First-principles data

With LAK on r2SCAN geometries, we obtain for a Zn atom (bonded to 4 O; 3.49 Å from the defect) at an O vacancy with one H 2.6 Å away (charge -1; as H on metal; the missing O was bonded to 1 Ga and 2 Zn; the metals nearest to the vacant site are Zn at 1.4 Å, Zn at 1.5 Å, Zn at 1.8 Å, Ga at 2.5 Å and Zn at 2.9 Å) in amorphous Ga-Zn-O with Ga:Zn = 1:5 (remark: such values missed their lab check; a learned potential made the glass; it may ionize in a larger cell; metals trap two of the electrons, and in HSE06 such forms are almost never as stable as charge +1) a C_Q (e²qQ/h) of ⁶⁷Zn of -17.3 MHz.

Calculations on interstitial H (charge -1; with two electrons trapped on metals) in amorphous In-Ga-O with In:Ga = 1:2 with r2SCAN (remark: not checked against measurements; a learned potential made the glass; with the core hole its sign may differ; some sites may ionize in a larger cell; some sites aren't minima in HSE06; most sites include a lasting rearrangement of the glass; most sites are probably less stable than at charge +1) yield a scatter (1σ) of the initial-state O 1s binding-energy shift among 33 sites, each averaged over the non-hydroxyl O within 4 Å of the defect, relative to the same atoms without it of 0.11 eV.

Calculations on the reaction O-ZnEt* + H2O → O-Zn(OH)* + C2H6 (co-reactant's ligand exchange; following O-H* + ZnEt2 → O-ZnEt* + C2H6; the grafted Zn is bonded to one O and one OH of the surface) on hydroxylated rutile SnO2(110) with 4.7 terminal OH and 4.7 bridging OH per nm² (1.29 nm² surface cell) with HSE06-D3(BJ)//r2SCAN+rVV10 (remark: r2SCAN+rVV10 missed its lab check on barriers; a lower path may exist; other bonds change too; sensitive to the slab's thickness) yield a reverse barrier height with respect to the products in their adsorbed state of 1.59 eV.

With PBEsol on r2SCAN geometries, we obtain for palladium diffusion via vacancies in RuTi [Pm-3m] (substitutional on the Ti site, paired with V_Ti) (remark: not checked against measurements; an upper bound; activation energies built on it missed their lab check) an activation energy for migration in three dimensions of 2.69 eV and an energy of the highest solute–vacancy exchange transition state above the lowest-energy solute–vacancy pair of 2.69 eV.

Calculations on the chlorine-vacancy pair (Cl(O)–Vac(O)) in zircon (ZrSiO4) (ground-state configuration along the migration path) with PBEsol (remark: not checked against measurements) yield a charge-state +1 relaxation volume, Fermi level pinned to the valence band edge of 5.0 Å3 and a V_rel (q = +1, EF = CBM) of 9.2 Å3.

With LAK on r2SCAN geometries, we obtain for an O atom (bonded to 3 Ga at 1.82 to 1.94 Å) (the lower in coupling of 2 such) in am-Ga2O3 (quenched structure 8, no defects) (remark: such values missed their lab check; a learned potential made the glass) a C_Q (e²qQ/h) of ¹⁷O of 3.93 MHz.

With rev-vdW-DF2, we obtain for the band of the skeletal bend at N bonded to two C, Hf and Ru (the lower in wavenumber of 2 such; one mode per cell) at the reacting site after the step Hf(NMe2)4 → Hf(NMe2)3* + NMe2* on bare Ru(0001) (1.0 nm² cell) (remark: not checked against measurements; the product may have lower forms) an infrared intensity per cell for polarization perpendicular to the surface of 0.6 km/mol.

With PBEsol ΔSCF on r2SCAN+rVV10 geometries, we obtain for a surface Co atom (bonded to 9 Co, and to 2 Si of the adsorbate; 0.1 Å above the adsorbate-free surface's top heavy atom) beside intact adsorbed Si2H6 on bare Co(0001) surface (surface coverage 1.19 nm⁻²) (remark: its lab check passed, but had no case like this; partly dissociated, with a bond stretched by over 18%; at best metastable, as a reacted form is lower; about the mean of a spin-split line) an EB(Co 2p3/2) − EB(substrate Co 2p3/2) of 0.02 eV.

With r2SCAN, we obtain for an O atom (bonded to 2 In and 2 Zn; 2.57 Å from the defect) at an O vacancy holding two H (charge +2; as one H on metal and a hydroxyl; the missing O was bonded to 4 In; nearest metals In at 2.1 Å, In at 2.3 Å, In at 2.3 Å, In at 2.7 Å and Zn at 3.7 Å) in amorphous In-Zn-O with In:Zn = 2:1 (remark: not checked against measurements; a learned potential made the glass; without the cell's charged background, about 0.2 eV higher per unit of positive charge; with the core hole its sign may differ) an initial-state ΔBE(O 1s) vs. the O mean in the defect-free film of 0.10 eV and an O 1s BE shift (initial state only, same atom, defective minus pristine) of 0.38 eV.

With LAK on r2SCAN geometries, we obtain for an O atom (bonded to 3 Ga; 3.90 Å from the defect) at an O vacancy holding one H (charge -1; as H on metal; the missing O was bonded to 1 In and 2 Ga; nearest metals Ga at 1.4 Å, Ga at 1.6 Å, In at 2.4 Å, Ga at 2.8 Å and Ga at 3.4 Å) in amorphous In-Ga oxide (In:Ga = 1:5) (remark: such values missed their lab check; a learned potential made the glass; metals trap two of the electrons, and in HSE06 such forms are almost never as stable as charge +1) a C_Q (e²qQ/h) of ¹⁷O of 4.82 MHz.

Calculations on the aluminum-oxygen pair (Al(Y)–O(i)) in C-type yttrium oxide (charge +1, spin 1/2, on the Y site with 6 O at a mean 2.28 Å, about C1 symmetry, nucleus: O with 1 O at 1.44 Å and 3 Y at 2.24 to 2.37 Å, 3.42 Å from the atom with the most spin) with r2SCAN on HSE06 geometries (remark: this charge is never the stable one; in a test radical the isotropic part was over 25% off the all-electron value) yield an isotropic hyperfine parameter a for ¹⁷O of -6.51 MHz and a uniaxial hyperfine constant b of the oxygen-17 nucleus (A∥ = a + 2b) of -11.8 MHz.

Calculations on B substituting for Si at the (111) twin boundary in MnP-type NiSi (2.63 solute atoms per nm²) with r2SCAN yield a d_min(B-Si) of 2.02 Å, a d_min(B-Ni) of 2.06 Å, a Bader charge of the B solute of -0.65 e and a grain boundary expansion relative to the clean boundary, measured along the boundary normal of -0.19 Å.

With r2SCAN+rVV10//rev-vdW-DF2, we obtain for the reaction Al(iPr-amd)Cl* → Al(iPr-amd)* + Cl* on Al-terminated Ni2Al3(10-11) (iPr-amd: N,N'-diisopropylacetamidinate) (remark: the same calculation in rev-vdW-DF2 missed its lab check) an Ea from the adsorbed reactant of 1.10 eV.

Calculations on the gallium-oxygen pair (Ga(Al)–O(i)) in corundum (alumina) (spin-1/2 center with charge +1 and roughly C1 symmetry) with r2SCAN on HSE06 geometries yield a net unpaired spin on all aluminum atoms combined of 0.00 electrons, a net unpaired spin on all gallium atoms combined of 0.00 electrons and a net unpaired spin on all oxygen atoms combined of 1.00 electrons.

Calculations on the band of the symmetric N-C stretch of CH3 bonded to N (mixed with the rock of CH3 bonded to N; Si-N stretch of N bonded to two C and Si; one mode per cell) at the reacting site after the step SiMe3(NMe2) → SiMe3* + NMe2* on dehydroxylated α-quartz SiO2(0001) with a siloxane-bridge termination (cell area 1.4 nm²) with rev-vdW-DF2 (remark: the product may have lower forms) yield an average bond length for the stretching mode of 1.460 Å.

With HSE06, we obtain for Si on Hf's site next to W on Hf's site in monoclinic HfO2 [P21/c] (net spin 1 μB at charge +3 and 0 μB at charge +2) (remark: the same atoms are lower as another defect; the host also self-traps holes; such energies were too low in their lab check) a vertical valence-band-to-defect transition energy, initial charge +3 of 1.73 eV.

With PBEsol, we obtain for the band of the rock of CH3 bonded to N (the highest in wavenumber of 3 such; 3 modes per cell) at the reacting site after the step O-H* + Hf(NMe2)4 → O-Hf(NMe2)3* + HNMe2 on (10-10) face of AlN whose topmost Al atoms each carry one OH and whose topmost N atoms each carry one H (cell area 0.9 nm²) (remark: not checked against measurements; the product may have lower forms) an infrared intensity per cell for polarization perpendicular to the surface of 14 km/mol.

With HSE06, we obtain for B on Si's site with added H near the interface of nitrided SiO2 on the polar faces of 4H-SiC (3.7 Å deep on the 4H-SiC side of interface 1, nitrided SiO2/Si-face 4H-SiC(0001)) (remark: one site in one model; shallow levels aren't counted) a lowest-energy charge state throughout the 4H-SiC gap of 0.00 e.

With r2SCAN+rVV10, we obtain for the monoclinic P21/c polymorph of HfO2 doped with yttrium (12.5% of metal sites, each cation plane normal to the polar phase's b axis filled before the adjacent one is started) and compensated by oxygen vacancies (3.12% of oxygen sites) (fully relaxed Hf28Y4O62 supercell) a density (ρ) of 9.435 g cm⁻³ and an effective polar-mode frequency of 335 1/cm.

Calculations on the reaction Sn* + F* + Hacnac(g) → Sn(acnac)* + HF(g) (acnac = 4-iminopent-2-en-2-olate) at a top Sn atom (originally bonded to 6 F) on (001) surface of SnF4 (1.65 nm² surface cell) with ωB97M-V//r2SCAN+rVV10 (remark: not checked against measurements) yield an energy change on ligand uptake of -0.87 eV.

Calculations on the reaction SiH3Cl* → SiH3* + Cl* on Si-terminated C54-TiSi2(111) precovered with 3.7 N(CH3)2 per nm² (1.36 nm² cell) with rev-vdW-DF2 (remark: the layer rearranges into a higher form than its reference, and a lower one may exist) yield a Si–Cl distance in the transition state, breaking bond of 2.69 Å, a transition-state imaginary-mode wavenumber with immobile slab atoms, sign dropped of 96 1/cm, a transition-state net Bader charge of the adsorbate of -0.76 e and a ZPVE correction to the forward barrier height of -0.04 eV.

Calculations on the reaction Hf* + 4 F* + 3 HNMe2(g) → Hf vacancy + HfF(NMe2)3(g) + 3 HF(g) at a top Hf atom (originally bonded to 6 F) on amorphous HfOF2 (1.39 nm² cell) with HSE06-D3(BJ)//r2SCAN+rVV10 (remark: r2SCAN+rVV10 missed its lab check on which materials etch; one site of one small amorphous model) yield a ΔE_overall per atom removed of 5.82 eV.

With r2SCAN, we obtain for Rh at the Σ5 (210)[001] symmetric tilt grain boundary in bcc Mo (substituting for Mo 0.3 Å from the boundary plane, one solute atom per 0.89 nm²) (remark: this method missed its lab check) a solute segregation energy, referenced to a substitutional site in bulk Mo (negative values favour segregation) of -1.20 eV.

With HSE06, we obtain for a platinum atom occupying a silicon lattice site (Pt(Si)) in 3C-silicon carbide [F-43m] (lowest-energy structure taken separately for each charge) (remark: not checked against measurements) a P_min (q = +1, EF at VBM), lowest principal value of the elastic dipole tensor Pij (P > 0 for expansion) of 6.3 eV, an intermediate principal value of the elastic dipole tensor (positive = expansive) for charge state +1, Fermi level at the VBM of 6.3 eV and a largest principal elastic dipole component, q = +1, Fermi level referenced to and set at the VBM (positive sign for lattice dilation) of 12.7 eV.